Computed values

We ran r²SCAN+rVV10//rev-vdW-DF2 on *HCOO → *CO2 + *H over Mo(110) (remark: not checked against measurements) and found that its ΔrE for separately adsorbed species is -0.16 eV. When the reaction O-H* + Ru(tmm)(CO)3 → O-Ru(CO)3(tmm·H)* (Ru(tmm)(CO)3 = tricarbonyl(trimethylenemethane)ruthenium) at a full inhibitor layer of 3-hexyne (bound by hexyne + H* → C6H11*; 2.5 per nm²), less one molecule per cell, on a-HfO2 slab with 6.7 surface OH per nm² (1.19 nm² supercell) is calculated with optB88-vdW//r²SCAN+rVV10 (remark: not checked against measurements; one patch of a glass that a learned potential made), the reaction energy to the adsorbed products, relative to the separated reactants is -0.48 eV. We ran RPBE//rev-vdW-DF2 on Mo(NH3)Br4* decomposition to Mo(NH2)Br4* + H* over Mo/N-terminated β-Mo2N(001) (remark: this method puts whole depositions too far uphill) and found that its ΔrE for separately adsorbed species is -0.17 eV. We ran optB88-vdW//r²SCAN+rVV10 on the reaction RuCp2 → Ru(C5H5)* + C5H5* (RuCp2 = bis(cyclopentadienyl)ruthenium) on Ru(0001) surface covered by a quarter monolayer of oxygen on hcp sites in a (2×2) pattern (1.01 nm² supercell) (remark: not checked against measurements) and found that its E(adsorbed products) − E(separated reactants), with the surface annealed is -1.22 eV. When *SiCl3I → *SiCl3 + *I on t-MoSi2(112) (tetragonal phase, Si-terminated) is calculated with rev-vdW-DF2 (remark: not checked against measurements), the ΔrE for separately adsorbed species is -1.58 eV. When SiHI3* → SiHI2* + I* on the Si-terminated Mo3Si(110) surface is calculated with r²SCAN+rVV10//rev-vdW-DF2 (remark: not checked against measurements), the ΔrE for separately adsorbed species is -0.44 eV. We ran rev-vdW-DF2 on ScBr3* + Al* → ScBr2* + AlBr* on the Al/Sc-terminated Al3Sc(111) surface (remark: this method puts whole depositions too far uphill) and found that its ΔrE for separately adsorbed species is 0.81 eV. When the reaction SiH3Cl* → SiH2Cl* + H* on Si-terminated CoSi2(111) precovered with 5.4 SiCl per nm² (surface cell area 1.12 nm²) is calculated with r²SCAN+rVV10//rev-vdW-DF2 (remark: not checked against measurements), the ΔrE for separately adsorbed species is -0.96 eV. We ran RPBE//r²SCAN+rVV10 on the reaction Hf(NO3)4 → HfN3O9* + NO3* (in which further bonds part too) on pristine TiN(100) (1.16 nm² supercell) (remark: not checked against measurements; other bonds change too) and found that its reaction energy to the adsorbed products, relative to the separated reactants is -4.71 eV. We ran optB88-vdW//rev-vdW-DF2 on *CH2CHCH → *CH2CHC + *H over Rh(111) (remark: not checked against measurements) and found that its ΔrE for separately adsorbed species is -0.15 eV. When CNH(a) → NH(a) + C(a), IrAl(110), Al/Ir termination is calculated with RPBE//rev-vdW-DF2 (remark: not checked against measurements), the ΔrE for separately adsorbed species is 1.37 eV. We ran rev-vdW-DF2 on dissociation of adsorbed CHOH into adsorbed COH and an adsorbed H atom on Al-terminated γ-TiAl(110) (remark: not checked against measurements) and found that its ΔrE for separately adsorbed species is -0.57 eV. When the reaction Ru(tmm)(CO)3 → Ru(tmm)(CO)2* + CO (Ru(tmm)(CO)3 = tricarbonyl(trimethylenemethane)ruthenium) at a full inhibitor layer of acetic acid (bound by AcOH + OH* → C2H3O2* + H2O; 3.4 per nm²) on a-SiO2 slab with 4.1 surface OH per nm² (1.45 nm² supercell) is calculated with ωB97M-V//r²SCAN+rVV10 (remark: not checked against measurements; one patch of a glass that a learned potential made; the slab has a lower form), the reaction energy to the adsorbed products, relative to the separated reactants is 0.51 eV and the reaction energy between isolated reactants and isolated products is 0.81 eV. When the reaction Me-amd* → CH3NC(CH3)NCH2* + H* on Al/Co-terminated CoAl(110) (Me-amd: N,N'-dimethylacetamidinate) is calculated with optB88-vdW//rev-vdW-DF2 (remark: not checked against measurements), the ΔrE for separately adsorbed species is -0.35 eV. When the bond scission of adsorbed Al(CH3)3I that gives Al(CH3)2I* and CH3* on the Al-terminated (110) surface of Al3Ta is calculated with rev-vdW-DF2 (remark: this method puts whole depositions too far uphill), the ΔrE for separately adsorbed species is -0.59 eV. When the reaction Hf(NMe2)4 → Hf(NMe2)3* + NMe2* (Hf(NMe2)4 = tetrakis(dimethylamido)hafnium) at a full inhibitor layer of butanal (bound by butanal → C4H7O* + ½ H2; 4.0 per nm²) on bare W(110) surface (1.48 nm² supercell) is calculated with rev-vdW-DF2//r²SCAN+rVV10 (remark: not checked against measurements; the inhibitors move aside, over an unknown barrier), the reaction energy to the adsorbed products, relative to the separated reactants is 0.79 eV. We ran HSE06-D3(BJ)//r²SCAN+rVV10 on the reaction H* + H* → H2(g) (recombinative desorption) at the two atoms of one dimer (Ge-H and Ge-H) on otherwise clean Si0.5Ge0.5(001)-2×1, strained to the lattice of Si (−2.0%) (2.36 nm² cell) (remark: not checked against measurements; one random arrangement of the alloy; other bonds change too; the surface rearranged as it relaxed) and found that its net reaction energy to the desorbed, separated products is 1.19 eV, its surface reaction energy excluding product desorption is 1.08 eV and its desorption energy of the volatile product is 0.11 eV. We ran ωB97M-V//r²SCAN+rVV10 on the reaction C3H9OSi* + H2 → C3H10OSi + H* at a full inhibitor layer of (dimethylamino)trimethylsilane (bound by SiMe3(NMe2) + H* → SiC3H9* + C2H7N; 3.0 per nm²) on hydroxylated m-ZrO2(-111) with 4.5 bridging OH/nm² (1.33 nm² supercell) (remark: r2SCAN+rVV10 missed its lab check on layers' densities and losses) and found that its reaction energy to the adsorbed products, relative to the separated reactants is 0.98 eV, its reaction energy between isolated reactants and isolated products is 2.12 eV and its ΔE_des (gaseous product) is 1.13 eV. When the reaction Hf(N(CH3)2)2(NH)* + H* → Hf(N(CH3)2)(NH)* + HN(CH3)2* on Hf/N-terminated HfN(100) is calculated with optB88-vdW//rev-vdW-DF2 (remark: this method puts whole depositions too far uphill; the program warned about an electronic state), the ΔrE for separately adsorbed species is 1.06 eV. We ran r²SCAN+rVV10//rev-vdW-DF2 on SiI2OC(CH3)(CHC(CH3)(O))(a) → SiIOC(CH3)(CHC(CH3)(O))(a) + I(a) on NiSi2 (111) with Si termination (remark: not checked against measurements) and found that its ΔrE for separately adsorbed species is -0.31 eV. We ran rev-vdW-DF2 on the reaction SiCl2I2* → SiCl2I* + I* on Si-terminated C49-TiSi2(021) (axes a < c < b) (remark: not checked against measurements; the surface itself rearranges; a bond is so stretched that an adsorbate may be little more than its pieces) and found that its ΔrE for separately adsorbed species is -1.50 eV. When O2(a) → 2 O(a) over Cu(111) is calculated with rev-vdW-DF2 (remark: not checked against measurements), the ΔrE for separately adsorbed species is -2.51 eV. We ran optB88-vdW//r²SCAN+rVV10 on the reaction N-H* + SiH2I2 → N-SiH2I* + HI on amorphous Si3N4 with 4.3 NH2 and 4.3 NH per nm² (1.16 nm² cell) (remark: not checked against measurements; its edge-sharing tetrahedra may be unusually reactive; one patch of a glass that a learned potential made; the slab has a lower form) and found that its reaction energy between isolated reactants and isolated products is -0.37 eV. We ran RPBE//rev-vdW-DF2 on SiI2N(CH3)2* → SiIN(CH3)2* + I* on the Si-terminated TaSi2(10-12) surface (remark: not checked against measurements; the surface itself rearranges) and found that its ΔrE for separately adsorbed species is -0.37 eV.